Simulation summary

When the (111) face of BiO4Y (#13) (half a plane of O termination above O, half a plane of O and O) is calculated with r2SCAN, the computed surface electronic gap is 0.08 eV.
When the (100) face of GaK3Te3 (#14) (KTe termination above K) is calculated with r2SCAN+rVV10, the computed surface electronic gap is 1.84 eV.
We ran r2SCAN on the (001) face of GeIn2S4 (#62) (S termination above S) and found that its computed surface electronic gap is 0.77 eV.
We ran r2SCAN+rVV10 on the (100) face of CdTe4Zn3 (#215) (half a plane of Zn termination above 2 Te) and found that its computed surface electronic gap is 1.57 eV.